First-principles data

Ta7NbN8 in P-6m2 | PBEsol+DMFT | calculated band gap Eg 0.0 eV
TaNb4Mn5 in P4/mmm | WC | calculated band gap Eg 0.0 eV
Gd2BiO2 in Fmmm | hybrid DFT (HSE06) | calculated band gap Eg 0.0 eV
PtOF2 in Pca2_1, two-dimensional (2D) nanosheet, 1 layer | HSE06+D3 | calculated band gap Eg 2.5 eV
WIr3Co2 in C2/m, (110) surface, 10.1 Å film | hybrid DFT (HSE06) | calculated band gap Eg 0.0 eV
Ba2OHI, (100) film, about 12 Å thick (on the ordered crystal's own axes), with Ca for the outermost Ba | sX-LDA | calculated band gap Eg 3.9 eV
rock salt hafnium monoboride in Fm-3m | hybrid DFT (HSE06) | calculated band gap Eg 0.0 eV [measured: band gap 0 eV (cubic, a metal, no gap)]
Li2ZnSi in F-43m, (110)-oriented surface, 4.2 Å film | hybrid DFT (HSE06) | calculated band gap Eg 0.0 eV